First-principles data

Formula; Space group; Method; Result
Ti12Sb3Te; No. 47; DFT-r2SCAN; "first-neighbor distance r(Ti–Ti) 2.58 angstrom; NN Ti–Sb separation 2.90 angstrom; NN Ti–Te separation 2.91 angstrom"
Zr4CNS2; No. 164; DFT-r2SCAN; "Zr-4d N(E_F) per eV per Zr atom 0.63; C-2p N(E_F) per eV per C atom 0.058; N-2p N(E_F) per eV per N atom 0.067; S-3p N(E_F) per eV per S atom 0.073"
CaPd4Ge2 (calcium palladium germanide); No. 136; DFT-r2SCAN; "modulus of rigidity (G) 39.1 GPa; elastic modulus (E) 107 GPa; Poisson ratio 0.36; mass density 8.44 g cm⁻³; incompressibility K 129 GPa; A_U 0.57"
intermetallic Ca4Ga3Sn; No. 25; DFT-r2SCAN; "L* 74; a* (CIELAB colour) -2; b* (CIELAB color) 7; CIELAB chroma 7"
YSc(BO3)2; No. 148; DFT-r2SCAN; "stiffness coefficient c11 310 GPa; stiffness coefficient c12 127 GPa; stiffness coefficient c13 111 GPa; stiffness coefficient c33 186 GPa; stiffness coefficient c44 69.3 GPa; stiffness coefficient c14 28.9 GPa"
titanium(IV) carbonate; No. 14; DFT-r2SCAN; valence-band separation E_v1 − E_v2 0.07 eV
intermetallic YPt2ZnAl; No. 119; DFT-r2SCAN; "density of states at the Fermi level with spin-orbit coupling 0.43 per eV per atom; cohesive energy per atom with spin-orbit coupling (SOC) 4.91 eV atom⁻¹"
C2H9N4O4P; Cc; r²SCAN+rVV10; "C 2p orbital occupancy per atom 1.8; band center ε_2p − E_VBM of occupied C states -6.01 eV; H 1s orbital occupancy per atom 0.5; band center ε_1s − E_VBM of occupied H states -6.81 eV; P 3p orbital occupancy per atom 1.5; band center ε_3p − E_VBM of occupied P states -5.17 eV"